Simulation summary

| Crystal | Space group | Case | Method | Remark | Shortest Sc–N bond length, q = +2 [angstrom] | off-centre displacement of the Sc atom at charge +2 [angstrom] | Shortest Sc–N bond length, q = +1 [angstrom] | off-centre displacement of the Sc atom at charge +1 [angstrom] | Shortest Sc–N bond length, q = 0 [angstrom] | off-centre displacement of the Sc atom at charge 0 [angstrom] |
|---|---|---|---|---|---|---|---|---|---|---|
| YAl3N4 | Cm | Sc on Al's site, an ordered alloy, on the 2a site with 4 N neighbours at a mean 1.95 Å | DD-RSH-CAM | this charge state isn't settled | 2.05 | 0.62 | 2.02 | 0.16 | 2.03 | 0.13 |